First-principles data

Al(SO4)(OH) [C2/c], p-type conduction by HSE06 + spin-orbit coupling -> Seebeck coefficient at 600 K and a carrier concentration of 1e+18 cm⁻³ 780 μV K⁻¹, Seebeck coefficient at 600 K and a carrier concentration of 1e+19 cm⁻³ 581 μV K⁻¹, Seebeck coefficient at 600 K and a carrier concentration of 1e+20 cm⁻³ 383 μV K⁻¹, Seebeck coefficient at 600 K and a carrier concentration of 1e+21 cm⁻³ 188 μV K⁻¹
BiSbTe3 [P2_1/m], electron carriers by r2SCAN + spin-orbit coupling (remark: The undoped crystal's own electrons and holes change the coefficient by 10 μV/K or more up to 10¹⁸ per cm³ at 300 K, up to 10¹⁹ at 600 K and up to 10²⁰ at 900 K, and the second set's often at heavier doping and lower temperature too. Those values hang on the gap, and on giving electrons and holes the same relaxation time. r2SCAN usually makes a gap too narrow. HSE06 gives these bands a gap of 0.33 eV) -> Seebeck coefficient at 300 K and a carrier concentration of 1e+18 cm⁻³ -368 μV K⁻¹, Seebeck coefficient at 300 K and a carrier concentration of 1e+19 cm⁻³ -287 μV K⁻¹, Seebeck coefficient at 300 K and a carrier concentration of 1e+20 cm⁻³ -108 μV K⁻¹, Seebeck coefficient at 300 K and a carrier concentration of 1e+21 cm⁻³ -25 μV K⁻¹
Sn4SeS3 [Pm], at 300 K by r2SCAN+rVV10 -> cubic-to-harmonic force ratio in percent at classical thermal displacements 22, four-phonon scattering as a percentage of all scattering of heat-carrying phonons 11, percentage contribution of tunneling to thermal conductivity 5
ordered TiGe0.5Si1.5 [Pmmn] by r²SCAN -> plasma frequency ωp 3.0 eV, root mean square electron velocity on the Fermi surface 0.47 ×10⁶ m/s, N(EF) for both spins 0.22 per eV per atom, dimensionless electron–phonon coupling (EPC) strength λ 0.17, transport EPC parameter 0.17, phonon energy at 50% of the integrated transport EPC strength λtr 35 meV
iron(III) antimonate [Cmmm], at 300 kelvin by r2SCAN+U -> intragrain lattice thermal conductivity along a for a grain size of 100 nm 14 W/(m K), lattice contribution to the thermal conductivity along b within one grain of size 100 nm 11 W/(m K), lattice thermal conductivity κL of an individual 100 nm crystallite along the c axis 25 W/(m K)
CsCl-type barium monotelluride by r2SCAN+rVV10 and r2SCAN -> centre of the most intense infrared absorption band 75 1/cm, integrated IR intensity (strongest peak) 387 km/mol, total integrated IR intensity 387 km/mol, frequency of the highest polar LO mode 133 1/cm
Ga3AsTe2Se [Cm] by r2SCAN + spin-orbit coupling (remark: The undoped crystal's own electrons and holes change the coefficient by 10 μV/K or more up to 10¹⁸ per cm³ at 900 K, and the second set's often at heavier doping and lower temperature too. Those values hang on the gap, and on giving electrons and holes the same relaxation time. r2SCAN usually makes a gap too narrow. HSE06 gives these bands a gap of 1.31 eV) -> intrinsic σ/τ at 600 K 0.00081 ×10¹⁸ per Ω m s, intrinsic σ/τ at 900 K 0.030 ×10¹⁸ per Ω m s
Cs2KMn3F12 [C2/c] by r2SCAN+U (remark: without LO-TO splitting) -> top zone-centre optical mode 690 1/cm